compound; space group; system; theory; Bader charge of the Nb atom in charge state +2 [e]; Bader charge of the Nb atom in charge state +1 [e]
YAl3N4; Cm; niobium substitutional on yttrium (NbY), alloy with ordered site occupancies; r2SCAN meta-GGA; 2.35; 2.02